When N replacing O, plus added H, near the interface of an amorphous SiO2 layer on amorphous InGaZnO4 (6.5 Å into the amorphous InGaZnO4 from interface 1) is calculated with TASK (remark: one site in one model; a metastable level in HSE06; the glass itself may hold the carrier; the passivant doesn't stay bonded at the defect; includes a wider rearrangement of the stack; an unsure charge correction; the same calculation in HSE06 missed its lab check), the +4/+3 trap level above the valence band edge of amorphous InGaZnO4 is 0.60 eV and the +3/+2 trap level above the valence band edge of amorphous InGaZnO4 is 1.63 eV. When N on O's site near the interface of amorphous Al2O3 on amorphous InGaZnO4 (1.8 Å into the amorphous InGaZnO4 from interface 2, at a site bonded to 2 In + 2 Zn) is calculated with r2SCAN (remark: one site in one model; one charge is only metastable; the glass itself may hold the carrier; includes a wider rearrangement of the stack; not converged with the cell's size; an unsure charge correction; the same calculation in HSE06 missed its lab check), the +4/+3 trap level above the valence band edge of amorphous InGaZnO4 is 1.76 eV and the +3/+2 trap level above the valence band edge of amorphous InGaZnO4 is 2.17 eV. When Zn_Hf defect near the interface between amorphous HfO2 and the amorphous InGaZnO4 beneath it (0.5 Å into the amorphous HfO2 from interface 2, at a site bonded to 8 O) is calculated with HISS (remark: one site in one model; a metastable level in HSE06; the same calculation in HSE06 missed its lab check), the -1/-2 trap level above the valence band edge of amorphous InGaZnO4 is 2.22 eV.